r²SCAN gives TiRu4Si2Ge [Pmmm, no. 47] a Debye temperature ΘD from the average sound velocity of 476.1 K. PET-OMat-S (machine-learned potential) gives CdZn3S3Te [Imm2, no. 44] a Debye temperature ΘD from the average sound velocity of 264.1 K. SevenNet-0 (machine-learned potential) gives Cu2BiO3 [P21/c, no. 14] a Debye temperature ΘD from the average sound velocity of 233.3 K. PBEsol gives Mg2AgInS4 [Cm, no. 8] a Debye temperature ΘD from the average sound velocity of 247.2 K. r²SCAN predicts that Zr4Os [P-1, no. 2] has a Debye temperature ΘD from the average sound velocity of 295.4 K. r²SCAN predicts that α-diniobium carbide [Pnma, no. 62] has a Debye temperature ΘD from the average sound velocity of 556.6 K. In experiments on NbC0.5 (alloy, rhombic), the Debye temperature is 662 K (calorimetric). PBEsol gives Sc3RhGaAl2Sn2 [Amm2] a Debye temperature ΘD from the average sound velocity of 393.1 K. PBEsol predicts that La8P4S3 [C2/m, no. 12] has a Debye temperature ΘD from the average sound velocity of 300.5 K. PBEsol gives TaVGe [Imma, no. 74] a Debye temperature ΘD from the average sound velocity of 387.2 K. PET-OMat-S+D3(BJ) (machine-learned potential) gives CaMgF4 [I41md, no. 109] a Debye temperature ΘD from the average sound velocity of 397.7 K. PBEsol predicts that RhCo4Ga5 [P4/mmm, no. 123] has a Debye temperature ΘD from the average sound velocity of 401.8 K. PBEsol gives Sc2RuPd [P4/mmm, no. 123] a Debye temperature ΘD from the average sound velocity of 378.5 K. PET-OMat-S (machine-learned potential) predicts that Sn6Si5C [Cm, no. 8] has a Debye temperature ΘD from the average sound velocity of 303.5 K. MACE-MPA-0 (machine-learned potential) predicts that Hf5Cr3Zn4N4 [Cm, no. 8] has a Debye temperature ΘD from the average sound velocity of 329.2 K. PET-OMat-S (machine-learned potential) gives Ni8Au3 [C2/m, no. 12] a Debye temperature ΘD from the average sound velocity of 299.9 K. PBEsol gives Y5ZrN6 [C2/m] a Debye temperature ΘD from the average sound velocity of 647.7 K.